| compound | system | functional | remark | average length of the stretching bonds [angstrom] |
|---|---|---|---|---|
| α-cristobalite SiO2(101) with 4.9 single silanols per nm² | band of the Si-O stretch of OH bonded to Hf and Si (mixed with the torsion of OH bonded to Si; 2 modes per cell) at the reacting site before the step Hf-O-H* + SiCl4 → Hf-O-SiCl3* + HCl (earlier: HfCl4 binds at O-H and loses Cl as HCl, then H2O replaces the grafted group's Cl with OH, releasing HCl (three times)), 1.6 nm² cell | rev-vdW-DF2 | - | 1.682 |
| β-Si3N4(0001) with surface densities of 6.0 nm⁻² for NH2 and 6.0 nm⁻² for NH | band of the antisymmetric N-H stretch of hydrogen-bonded NH2 bonded to Si (one mode per cell) at the reacting site after the step N-H* + Si(nPr)(OMe)3 → N-Si(nPr)(OMe)2* + MeOH, 1.5 nm² cell | rev-vdW-DF2 | the product may have lower forms | 1.021 |